Calculated properties

- clean Si(100)-p(2×2) with buckled dimers, one impact of a neutral 50 eV Ar atom, incident along the surface normal, on a trajectory passing 1.31 Å from the Si atom 0.7 Å below the top and 0.90 Å from the Si atom 1.4 Å below the top, substrate at 0 K, depth measured down from the topmost host atom, negative above it: r2SCAN molecular dynamics (remark: the slab is thin for this impact; one trajectory, not a mean) projectile depth at 24.4 fs 0.52 Å, projectile depth at 33.5 fs 1.04 Å, projectile depth at 91.1 fs 2.66 Å, projectile depth at 193.7 fs 1.48 Å, projectile depth at 244.7 fs 0.25 Å, projectile depth at 307.7 fs -1.58 Å